{"formula": "monoclinic ZrO2", "sg": "P2_1/c, monoclinic", "case": "W_Zr, charge +1, spin 1/2, about C1 symmetry, nucleus: O with 1 W at 2.09 Å and 3 Zr at 2.20 to 2.32 Å, 2.09 Å from the atom with the most spin", "xc": "hybrid DFT (HSE06)", "¹⁷O principal hyperfine coupling constant (smallest in magnitude) [MHz]": 4.98, "¹⁷O A-tensor eigenvalue of intermediate magnitude [MHz]": 6.63, "principal component of A(¹⁷O) with the largest absolute value [MHz]": -11.4, "core contribution to the ¹⁷O Fermi contact term [MHz]": 2.77}
{"formula": "wurtzite ZnO", "case": "Mn_Zn, charge 0, spin 5/2, about C3v symmetry, nucleus: O with 3 Zn at 1.96 to 1.97 Å and 1 Mn at 2.03 Å, 2.03 Å from the atom with the most spin, mean of 3 alike", "xc": "hybrid DFT (HSE06)", "¹⁷O principal hyperfine coupling constant (smallest in magnitude) [MHz]": -5.53, "¹⁷O A-tensor eigenvalue of intermediate magnitude [MHz]": -5.67, "principal component of A(¹⁷O) with the largest absolute value [MHz]": -7.37, "core contribution to the ¹⁷O Fermi contact term [MHz]": 1.27}
{"formula": "monoclinic HfO2", "sg": "P21/c", "case": "Sr on Hf's site next to Zr on Hf's site, charge -1, spin 1/2, about C1 symmetry, nucleus: O with 2 Hf at 2.03 to 2.10 Å, 1 O at 2.09 Å and 1 Sr at 2.37 Å, with the most spin", "xc": "hybrid DFT (HSE06)", "¹⁷O principal hyperfine coupling constant (smallest in magnitude) [MHz]": 37.6, "¹⁷O A-tensor eigenvalue of intermediate magnitude [MHz]": 39.4, "principal component of A(¹⁷O) with the largest absolute value [MHz]": -237, "core contribution to the ¹⁷O Fermi contact term [MHz]": 79.0}
{"formula": "cubic Y2O3", "sg": "Ia-3", "case": "F on O's site next to F on O's site, charge -1, spin 1/2, about C1 symmetry, nucleus: O with 4 Y at 2.22 to 2.28 Å, 3.97 Å from the atom with the most spin", "xc": "hybrid DFT (HSE06)", "¹⁷O principal hyperfine coupling constant (smallest in magnitude) [MHz]": -10.6, "¹⁷O A-tensor eigenvalue of intermediate magnitude [MHz]": -11.0, "principal component of A(¹⁷O) with the largest absolute value [MHz]": -21.2, "core contribution to the ¹⁷O Fermi contact term [MHz]": 2.19}
{"formula": "tetragonal SrTiO3", "case": "Mo_Ti, charge 0, spin 1, about C4h symmetry, nucleus: O with 1 Ti at 1.88 Å, 1 Mo at 2.02 Å and 4 Sr at 2.78 to 2.80 Å, 2.02 Å from the atom with the most spin, mean of 2 alike", "xc": "hybrid DFT (HSE06)", "remark": "some of the distortion may be the host's own", "¹⁷O principal hyperfine coupling constant (smallest in magnitude) [MHz]": 2.46, "¹⁷O A-tensor eigenvalue of intermediate magnitude [MHz]": 2.46, "principal component of A(¹⁷O) with the largest absolute value [MHz]": 5.81, "core contribution to the ¹⁷O Fermi contact term [MHz]": 0.85}
{"formula": "corundum (Al2O3)", "case": "(Hf_Al + V_Al) complex, charge +1, spin 3/2, about C1 symmetry, nucleus: O with 3 Al at 1.84 to 2.00 Å, 3.06 Å from the atom with the most spin", "xc": "hybrid DFT (HSE06)", "remark": "the ground state is unsure", "¹⁷O principal hyperfine coupling constant (smallest in magnitude) [MHz]": 22.1, "¹⁷O A-tensor eigenvalue of intermediate magnitude [MHz]": 22.2, "principal component of A(¹⁷O) with the largest absolute value [MHz]": -93.8, "core contribution to the ¹⁷O Fermi contact term [MHz]": 32.4}
{"formula": "β-Ga2O3", "sg": "C2/m", "case": "Ca on Ga's site next to a vacancy of O, charge +3, spin 1, on the Ga site with 4 O at a mean 1.84 Å and the O site with 3 Ga at a mean 1.91 Å, about C1 symmetry, nucleus: O with 2 Ga at 1.91 to 2.07 Å and 1 Ca at 2.37 Å, with the most spin, mean of 2 alike", "xc": "hybrid DFT (HSE06)", "¹⁷O principal hyperfine coupling constant (smallest in magnitude) [MHz]": 33.8, "¹⁷O A-tensor eigenvalue of intermediate magnitude [MHz]": 34.7, "principal component of A(¹⁷O) with the largest absolute value [MHz]": -155, "core contribution to the ¹⁷O Fermi contact term [MHz]": 54.0}
{"formula": "A-type La2O3", "case": "Cr_La, charge -2, spin 5/2, about C1 symmetry, nucleus: O with 1 Cr at 2.03 Å and 3 La at 2.35 to 2.43 Å, 2.03 Å from the atom with the most spin, mean of 2 alike", "xc": "hybrid DFT (HSE06)", "remark": "this charge is never the stable one; the ground state is unsure", "¹⁷O principal hyperfine coupling constant (smallest in magnitude) [MHz]": 0.77, "¹⁷O A-tensor eigenvalue of intermediate magnitude [MHz]": -0.85, "principal component of A(¹⁷O) with the largest absolute value [MHz]": 3.28, "core contribution to the ¹⁷O Fermi contact term [MHz]": 0.12}
{"formula": "alpha-quartz SiO2", "case": "(Ge_Si + Na_i) complex, charge 0, spin 1/2, about C1 symmetry, nucleus: O with 1 Si at 1.59 Å and 1 Ge at 1.82 Å, 1.82 Å from the atom with the most spin", "xc": "hybrid DFT (HSE06)", "remark": "this charge is never the stable one", "¹⁷O principal hyperfine coupling constant (smallest in magnitude) [MHz]": -99.1, "¹⁷O A-tensor eigenvalue of intermediate magnitude [MHz]": -99.7, "principal component of A(¹⁷O) with the largest absolute value [MHz]": -182, "core contribution to the ¹⁷O Fermi contact term [MHz]": 21.2}
{"formula": "alpha-quartz GeO2", "case": "(Hf_Ge + P_Ge) complex, charge 0, spin 1/2, about C1 symmetry, nucleus: O with 1 P at 1.53 Å and 1 Hf at 2.23 Å, 2.63 Å from the atom with the most spin", "xc": "hybrid DFT (HSE06)", "remark": "this charge is never the stable one", "¹⁷O principal hyperfine coupling constant (smallest in magnitude) [MHz]": -109, "¹⁷O A-tensor eigenvalue of intermediate magnitude [MHz]": -109, "principal component of A(¹⁷O) with the largest absolute value [MHz]": -140, "core contribution to the ¹⁷O Fermi contact term [MHz]": 6.49}
{"formula": "ordered Hf0.5Zr0.5O2", "sg": "Pc, monoclinic", "case": "(Ti_Hf + H_i) complex, polar orthorhombic phase, Hf and Zr in alternate (001) planes, charge 0, spin 1/2, about C1 symmetry, nucleus: O with 1 Hf at 2.03 Å, 1 Zr at 2.12 Å, 1 H at 2.14 Å and 1 Ti at 2.15 Å, 2.15 Å from the atom with the most spin", "xc": "hybrid DFT (HSE06)", "¹⁷O principal hyperfine coupling constant (smallest in magnitude) [MHz]": -0.28, "¹⁷O A-tensor eigenvalue of intermediate magnitude [MHz]": 3.51, "principal component of A(¹⁷O) with the largest absolute value [MHz]": 4.25, "core contribution to the ¹⁷O Fermi contact term [MHz]": 0.03}
{"formula": "periclase (MgO)", "case": "(Ga_Mg + N_O) complex, charge -1, spin 1/2, about C4v symmetry, nucleus: O with 5 Mg at 1.97 to 2.08 Å, 2.49 Å from the atom with the most spin", "xc": "hybrid DFT (HSE06)", "remark": "this charge is never the stable one", "¹⁷O principal hyperfine coupling constant (smallest in magnitude) [MHz]": -141, "¹⁷O A-tensor eigenvalue of intermediate magnitude [MHz]": -141, "principal component of A(¹⁷O) with the largest absolute value [MHz]": -184, "core contribution to the ¹⁷O Fermi contact term [MHz]": 8.97}
{"formula": "zircon-type ZrSiO4", "case": "(La_Zr + V_O) complex, charge +2, spin 1/2, about C1 symmetry, nucleus: O with 1 Si at 1.65 Å and 2 Zr at 2.19 to 2.29 Å, 2.29 Å from the atom with the most spin", "xc": "hybrid DFT (HSE06)", "remark": "the defect's images may have set the spin's place", "¹⁷O principal hyperfine coupling constant (smallest in magnitude) [MHz]": 0.93, "¹⁷O A-tensor eigenvalue of intermediate magnitude [MHz]": 2.32, "principal component of A(¹⁷O) with the largest absolute value [MHz]": -153, "core contribution to the ¹⁷O Fermi contact term [MHz]": 43.5}
{"formula": "rutile SnO2", "sg": "P4_2/mnm, tetragonal", "case": "Au_Sn, charge -1, spin 1, about D2h symmetry, nucleus: O with 2 Sn at 2.02 Å and 1 Au at 2.16 Å, 2.16 Å from the atom with the most spin, mean of 4 alike", "xc": "hybrid DFT (HSE06)", "remark": "the ground state is unsure", "¹⁷O principal hyperfine coupling constant (smallest in magnitude) [MHz]": -35.2, "¹⁷O A-tensor eigenvalue of intermediate magnitude [MHz]": -35.6, "principal component of A(¹⁷O) with the largest absolute value [MHz]": -74.0, "core contribution to the ¹⁷O Fermi contact term [MHz]": 10.1}
{"formula": "tetragonal HfSiO4", "sg": "I4_1/amd, tetragonal", "case": "(Al_Si + F_O) complex, charge +1, spin 1/2, about C1 symmetry, nucleus: O with 1 Si at 1.63 Å and 2 Hf at 2.11 to 2.32 Å, 2.79 Å from the atom with the most spin", "xc": "hybrid DFT (HSE06)", "¹⁷O principal hyperfine coupling constant (smallest in magnitude) [MHz]": 1.19, "¹⁷O A-tensor eigenvalue of intermediate magnitude [MHz]": 1.33, "principal component of A(¹⁷O) with the largest absolute value [MHz]": -17.8, "core contribution to the ¹⁷O Fermi contact term [MHz]": 5.08}